r²SCAN ΔSCF gives interstitial Rh in diamond cubic silicon (Fd-3m, No. 227) (charge -1, atom: Rh with 10 Si at 2.37 to 3.00 Å, part of the defect) (remark: such values missed their lab check, which had only other elements; one k-point can split like atoms by about 0.3 eV) a Rh 3d core-level shift with respect to Rh_Si in the -1 charge state of -0.80 eV, a Rh 3d initial-state CLS vs. Rh_Si (q = -1) of -0.68 eV and a final-state screening term in ΔE$_B$(Rh 3d) relative to Rh_Si(q = -1) of -0.12 eV. r²SCAN ΔSCF predicts that a substitutional Rh impurity at the Hf site in monoclinic hafnium oxide (charge -3, atom: Rh with 4 O at 1.99 to 2.10 Å and 1 Hf at 2.70 Å, part of the defect) (remark: such values missed their lab check, which had only other elements) has a Rh 3d core-level shift with respect to Rh_Hf in the -1 charge state of -3.25 eV, a Rh 3d initial-state CLS vs. Rh_Hf (q = -1) of -3.05 eV and a final-state screening term in ΔE$_B$(Rh 3d) relative to Rh_Hf(q = -1) of -0.20 eV. PBEsol ΔSCF on r²SCAN geometries predicts that interstitial Rh in α-alumina (R-3c, No. 167) (charge -1, atom: Rh with 5 O at 2.00 to 2.56 Å and 4 Al at 2.17 to 2.59 Å, part of the defect) (remark: such values missed their lab check, which had only other elements) has a Rh 3d core-level shift with respect to Rh_Al in the 0 charge state of -4.60 eV.